Simulation summary

monoclinic ZrO2, nitrogen–chlorine complex (N_O–Cl_O), charge +1, spin 1/2, on the O site with 3 Zr at a mean 2.09 Å and the O site with 3 Zr at a mean 2.09 Å, about C1 symmetry, nucleus: O with 3 Zr at 2.04 to 2.22 Å, 2.77 Å from the atom with the most spin by DD-PBE0 on HSE06 geometries (remark: this charge is never the stable one) => ¹⁷O Fermi contact term -9.90 MHz, anisotropic part b of the ¹⁷O hyperfine interaction (A∥ = a_iso + 2b) -5.43 MHz, ¹⁷O quadrupole coupling constant -0.79 MHz, integrated spin magnetization in the atom's Voronoi volume 0.032 electrons
HfO2 (Pca21), substitutional scandium on the hafnium site (Sc_Hf), charge +1, spin 1, about C1 symmetry, nucleus: O with 3 Hf at 2.02 to 2.22 Å, 2.57 Å from the atom with the most spin by PBEsol on HSE06 geometries (remark: a lower, rearranged state exists; the electron may be partly the host's own) => ¹⁷O Fermi contact term -4.58 MHz, anisotropic part b of the ¹⁷O hyperfine interaction (A∥ = a_iso + 2b) -9.27 MHz, ¹⁷O quadrupole coupling constant 1.85 MHz, integrated spin magnetization in the atom's Voronoi volume 0.120 electrons
HfSiO4 (I41/amd), lanthanum–aluminum complex (La_Hf–Al_Si), charge -1, spin 1/2, about C1 symmetry, nucleus: O with 1 Al at 1.75 Å and 2 Hf at 2.05 to 2.80 Å, with the most spin by DD-PBE0 on HSE06 geometries => ¹⁷O Fermi contact term -42.9 MHz, anisotropic part b of the ¹⁷O hyperfine interaction (A∥ = a_iso + 2b) -114 MHz, ¹⁷O quadrupole coupling constant -13.5 MHz, integrated spin magnetization in the atom's Voronoi volume 0.728 electrons
cubic Y2O3 (Ia-3), hydrogen–vacancy complex (H_i–V_Y), charge -1, spin 1/2, on the Y site with 6 O at a mean 2.28 Å, about C1 symmetry, nucleus: O with 3 Y at 2.19 to 2.21 Å and 1 H at 2.34 Å, 3.16 Å from the atom with the most spin by DD-PBE0 on HSE06 geometries (remark: this charge is never the stable one) => ¹⁷O Fermi contact term -4.44 MHz, anisotropic part b of the ¹⁷O hyperfine interaction (A∥ = a_iso + 2b) -4.05 MHz, ¹⁷O quadrupole coupling constant -0.81 MHz, integrated spin magnetization in the atom's Voronoi volume 0.022 electrons
theta-Al2O3 (C2/m), hydrogen–fluorine complex (H_i–F_O), charge -1, spin 1/2, on the O site with 3 Al at a mean 1.83 Å, about C1 symmetry, nucleus: O with 3 Al at 1.78 to 1.85 Å, 3.37 Å from the atom with the most spin by PBEsol on HSE06 geometries (remark: this charge is never the stable one) => ¹⁷O Fermi contact term -80.5 MHz, anisotropic part b of the ¹⁷O hyperfine interaction (A∥ = a_iso + 2b) -4.25 MHz, ¹⁷O quadrupole coupling constant 2.96 MHz, integrated spin magnetization in the atom's Voronoi volume 0.050 electrons
rock-salt MgO, nitrogen–boron complex (N_O–B_Mg), charge -1, spin 1/2, about Cs symmetry, nucleus: O with 1 B at 1.50 Å and 5 Mg at 2.10 to 2.35 Å, 1.5 Å from the atom with the most spin by r2SCAN on HSE06 geometries (remark: this charge is never the stable one; in a test radical the isotropic part was over 25% off the all-electron value) => ¹⁷O Fermi contact term -101 MHz, anisotropic part b of the ¹⁷O hyperfine interaction (A∥ = a_iso + 2b) -7.73 MHz
beta-Ga2O3, substitutional selenium on the oxygen site (Se_O), charge +3, spin 1/2, on the O site with 3 Ga at a mean 1.91 Å, about C1 symmetry, nucleus: O with 3 Ga at 1.81 to 1.94 Å, 2.98 Å from the atom with the most spin by DD-PBE0 on HSE06 geometries (remark: this charge is never the stable one) => ¹⁷O Fermi contact term -9.50 MHz, anisotropic part b of the ¹⁷O hyperfine interaction (A∥ = a_iso + 2b) -5.71 MHz, ¹⁷O quadrupole coupling constant 6.46 MHz, integrated spin magnetization in the atom's Voronoi volume 0.034 electrons
ordered Hf0.5Zr0.5O2 (Pc), substitutional chromium on the hafnium site (Cr_Hf), polar orthorhombic phase, Hf and Zr in alternate (001) planes, charge -2, spin 2, about C1 symmetry, nucleus: O with 2 Zr at 2.06 to 2.18 Å and 1 Hf at 2.11 Å, 2.5 Å from the atom with the most spin by hybrid DFT (HSE06) => ¹⁷O Fermi contact term -7.33 MHz, anisotropic part b of the ¹⁷O hyperfine interaction (A∥ = a_iso + 2b) -1.08 MHz, integrated spin magnetization in the atom's Voronoi volume 0.037 electrons, PAW-sphere s spin population of the atom 0.003 electrons, local p-channel spin population (PAW-sphere projection) 0.014 electrons
α-quartz SiO2 (P3221), interstitial Ir, charge +2, spin 1/2, about C1 symmetry, nucleus: O with 2 Si at 1.68 Å and 1 Ir at 2.01 Å, 2.01 Å from the atom with the most spin by PBEsol on HSE06 geometries => ¹⁷O Fermi contact term -3.51 MHz, anisotropic part b of the ¹⁷O hyperfine interaction (A∥ = a_iso + 2b) -2.87 MHz, ¹⁷O quadrupole coupling constant 6.49 MHz, integrated spin magnetization in the atom's Voronoi volume 0.024 electrons
α-quartz GeO2 (P3121), Hf on Ge's site next to P on Ge's site, charge 0, spin 1/2, about C1 symmetry, nucleus: O with 2 Ge at 1.73 to 1.79 Å, 1.79 Å from the atom with the most spin, the higher in isotropic coupling's size of 2 such by PBEsol on HSE06 geometries (remark: this charge is never the stable one) => ¹⁷O Fermi contact term -128 MHz, anisotropic part b of the ¹⁷O hyperfine interaction (A∥ = a_iso + 2b) -10.8 MHz, ¹⁷O quadrupole coupling constant -7.74 MHz, integrated spin magnetization in the atom's Voronoi volume 0.081 electrons
ZrSiO4 (I41/amd), vacancy–lanthanum complex (V_O–La_Zr), charge -2, spin 1/2, about Cs symmetry, nucleus: O with 1 Si at 1.60 Å, 1 Zr at 2.15 Å and 1 La at 2.39 Å, 2.15 Å from the atom with the most spin by hybrid DFT (HSE06) => ¹⁷O Fermi contact term 6.78 MHz, anisotropic part b of the ¹⁷O hyperfine interaction (A∥ = a_iso + 2b) -1.71 MHz, ¹⁷O quadrupole coupling constant -3.55 MHz, η 0.20, integrated spin magnetization in the atom's Voronoi volume 0.046 electrons, PAW-sphere s spin population of the atom -0.001 electrons